Simulation summary

Q: What does RPBE give for NH2 adsorbate on the clean (110) surface of copper (molecularly adsorbed at 0.93 per nm²)?
A: The shortest N-Cu bond length between adsorbate and surface is 1.97 angstrom.